Computed values

Compound	Symmetry	Theory	Shear modulus [GPa]	Young's modulus [GPa]
TiRuIrO6	P4_2nm	r2SCAN+U	101	269
CuTaO3	P-1	r2SCAN	19.4	52.4
CsAs2Cl7	Pnma	r2SCAN	4	9
Be(PF6)F	R-3	r2SCAN+rVV10	8	20